ScZrN2 [R-3m]; r2SCAN; D_calc: 5.82 g/cm3; energy above the lowest-energy combination of other phases: 11 meV atom⁻¹; cohesive energy: 6.92 eV atom⁻¹; Fermi-level density of states: 0.24 per eV per atom
HfGeSe3 (0 0 1) surface [Pnma]; r²SCAN+rVV10; surface energy γ: 0.17 J/m^2
BaZnO2 [P3_121]; r2SCAN; ε_inf: 3.87; minimum optical phonon frequency at q = 0: 76 1/cm; highest zone-centre vibrational frequency including the LO shift: 629 1/cm; mean infrared-active phonon frequency: 179 1/cm
β″-MgAl3; r2SCAN; electrical resistivity due to phonon scattering at room temperature in the direction of highest conductivity, calculated with r²SCAN: 3.93 μΩ cm; r2SCAN electrical resistivity anisotropy ratio (max/min): 1.00; phonon-limited resistivity at 77 K from the Ziman formula (r2SCAN): 0.39 μΩ cm; temperature coefficient of resistivity (TCR) due to electron-phonon scattering at room temperature, calculated with r2SCAN: 0.392 % per K; Drude mean free time of electrons at room temperature from the r2SCAN functional: 13.2 fs; unscreened plasma frequency ωp from the r²SCAN functional: 9.69 eV
Sr2CaAs2 [I-42d]; HSE06; calculated band gap: 0.65 eV
Cr2SiO5 [I4_1/amd], compare: mixture; LDA; V0 (LDA): 10.33 Å3/atom; LDA formation energy: -2.501 eV atom⁻¹; largest magnetic moment on any atom from DFT-LDA: 2.14 Bohr magnetons
NaTmZnS3 [R3m]; HSE06 (remark: 4f levels left out); calculated min. direct gap: 3.67 eV; calculated band gap in the presence of spin-orbit coupling: 3.11 eV
YSbTe4 [P4/nmm]; r²SCAN+rVV10; total magnetic moment per atom: 0.00 μB/atom
Li2LaScCd2Sb2As2 [P-3m1], temperature: 300, bands: hse06, doping: 20; Boltzmann transport at a constant relaxation time (r²SCAN's bands fitted to HSE06's, with spin-orbit coupling); S (p-type, 10²⁰ cm⁻³, 300 K, constant τ): 26 uV/K; transport effective mass of holes for p = 10²⁰ cm⁻³ at room temperature: 0.27 m0; complexity factor Nv*K* at a hole doping level of 10²⁰ cm⁻³ and T = 300 K: 0.6; (S²σ)_max for hole doping (CRTA, τ = 10 fs, T = 300 K): 2.7 μW/(cm K²); peak thermoelectric power factor (PF) for holes along the most favourable axis at room temperature with a constant relaxation time of 10 fs: 5.0 μW/(cm K²); p-type PF_best/PF_worst at room temperature and the optimal doping for the best axis: 8.2
Ca2AgO3 [C2/c]; r2SCAN; calculated Kane energy at the minimum direct band gap: 0.05 eV
Fe4Co8Ga3Ge [R-3m]; r2SCAN; D_calc: 8.87 g/cm3; energy above the lowest-energy combination of other phases: -1 meV atom⁻¹; cohesive energy: 4.55 eV atom⁻¹; Fermi-level density of states: 0.26 per eV per atom
Hg2CdZnS4 [Pmn21]; r²SCAN+rVV10; shear modulus G: 18 GPa; elastic modulus: 49 GPa
MoSeS [P-3m1], temperature: 300; r²SCAN+rVV10; κL along c at room temperature (r2SCAN-BTE): 1.11 W/(m K)
Ba3Be4Si4B4O21 [Pmn21]; r2SCAN; total magnetic moment per atom: 0.00 μB/atom
LiGa3N3H [P3m1]; HSE06; total magnetic moment per atom: 0.00 μB/atom
Ba3AgGaTe5 [Pnma]; r²SCAN+rVV10; D_calc: 5.75 g/cm3; energy above the lowest-energy combination of other phases: 65 meV atom⁻¹; cohesive energy: 3.88 eV atom⁻¹